Calculated properties

binary-encounter-Bethe (BEB) theory on G0W0 levels//ωB97X-D3(BJ) gives gaseous HfCpH3 (name: (cyclopentadienyl)trihydridohafnium) (remark: not checked against measurements) an electron-impact total ionization cross section (TICS) at 10 eV of 0.0290 Å², an electron-impact total ionization cross section (TICS) at 12 eV of 1.39 Å², an electron-impact total ionization cross section (TICS) at 15 eV of 3.77 Å², an electron-impact total ionization cross section (TICS) at 20 eV of 7.86 Å², an electron-impact total ionization cross section (TICS) at 30 eV of 13.3 Å² and an electron-impact total ionization cross section (TICS) at 50 eV of 17.2 Å².